{"formula": "bare (110) face of RuAl", "case": "surface Ru atom (bonded to H, 6 Al and 4 Ru, and to Si of the adsorbate; 0.1 Å above the adsorbate-free surface's top heavy atom) beside reacted SiHMe3 (split into C2H6Si (on Ru), H (on Ru) and CH3 (on Ru)), adsorption density 1.00 nm⁻²", "xc": "RPBE ΔSCF on r2SCAN+rVV10 geometries", "remark": "its lab check passed, but had no case like this; its calibration, in a metal, may not carry over; other products may be lower", "core-level Ru 3d5/2 binding energy (from the Fermi level, calibrated to one measured line) [eV]": 279.08}
{"formula": "pristine Ru(0001)", "case": "surface Ru atom (bonded to 9 Ru, and to 2 C of the adsorbate; 0.2 Å above the adsorbate-free surface's top heavy atom) beside intact adsorbed tricarbonyl(1,3-cyclohexadiene)ruthenium, adsorption density 0.99 nm⁻²", "xc": "PBEsol ΔSCF on r2SCAN+rVV10 geometries", "remark": "its lab check passed, but had no case like this; at best metastable, as a reacted form is lower", "core-level Ru 3d5/2 binding energy (from the Fermi level, calibrated to one measured line) [eV]": 279.78, "core-level Ru 3d5/2 binding-energy shift (relative to the substrate's own line) [eV]": -0.21}